{"compound": "Cd2Mg3Hg5S8TeSe", "space_group": "Pm", "method": "r²SCANh", "remark": "doubtful: it includes the strain energy of another functional's geometry", "energy of mixing from Cd2Hg8S8TeSe and Cd2Mg8S8TeSe in the Pm structure [meV/atom]": 12.62}